Computed values

Q: What does r²SCAN give for an added Na atom in IrSi [Pnma] (having taken the site of one Ir, which it pushed off)?
A: The QTAIM atomic charge q(Na) is 0.77 e, the Na site moment, m(Na) is 0 μB, the relaxation volume is 24.3 Å^3, the minimum Na-Si distance is 2.61 Å and the minimum Na-Ir distance is 2.69 Å.

Q: What does r2SCAN (VASP) give for interstitial Na at the I2 stacking fault on (0001) in hexagonal CdSe [P63mc] (net charge +1 e)?
A: The Bader charge of Na at the lowest-energy site in the fault is 0.8 e, the closest sodium–cadmium contact at the energetically preferred site inside the fault is 2.949 Å, the Q_Bader(Na), far from the fault is 0.8 e and the shortest Na–Se bond length far from the fault is 2.894 Å.

Q: What does r²SCAN give for interstitial Na in Nb4N3 [I4/mmm]?
A: The QTAIM atomic charge q(Na) is 0.65 e, the Na site moment, m(Na) is 0 μB, the relaxation volume is 13.5 Å^3, the minimum Na-Nb distance is 2.26 Å and the minimum Na-N distance is 2.34 Å.

Task: estimate the r²SCAN result for Na hopping between interstitial positions in hexagonal MoC [P-6m2].
Answer: QTAIM (Bader) net atomic charge of Na at the saddle point 0.67 e, μ(Na) at the transition state 0 μB, saddle-point relaxation volume 15.1 Å^3, nearest sodium-carbon distance at the transition state 1.98 Å and nearest sodium-molybdenum distance at the transition state 2.23 Å

Task: estimate the r²SCAN result for Na on W's site in amorphous W64B20N16 (mean over sites) (remark: a learned potential made the glass).
Answer: electrons lost by Na according to Bader charge analysis 0.76 e, Na Bader volume 6.2 Å^3, m_Na 0 μB and NN distance around Na 2.19 Å

Task: estimate the r²SCAN result for vacancy-mediated migration of Na in hexagonal TaN [P-62m] (replacing tantalum, with a tantalum-site vacancy as its partner).
Answer: QTAIM (Bader) net atomic charge of Na at the saddle point 0.83 e, μ(Na) at the transition state 0 μB, saddle-point relaxation volume 2.9 Å^3 and nearest sodium-nitrogen distance at the transition state 2.20 Å

Task: estimate the r²SCAN result for Na_i in amorphous Ni50Ta50 (atom relaxed after insertion at the largest voids, unweighted mean over sites) (remark: a learned potential made the glass).
Answer: q_Bader(Na) at the lowest-barrier saddle point 0.70 e, Bader volume of Na at the transition state of the easiest hop 6.6 Å^3, magnetic moment on Na at the transition state for the lowest-energy-barrier hop 0 μB and NN distance of Na (saddle point, lowest-barrier hop) 2.41 Å

Task: estimate the r²SCAN result for Na_i in amorphous Pd80Si20 (atom relaxed after insertion at the largest voids, unweighted mean over sites) (remark: a learned potential made the glass).
Answer: Bader charge of Na at its equilibrium site 0.77 e, Na Bader volume at the local minimum 7.1 Å^3, on-site magnetic moment of sodium in its relaxed configuration 0 μB and distance from Na to its nearest neighbor at rest 2.58 Å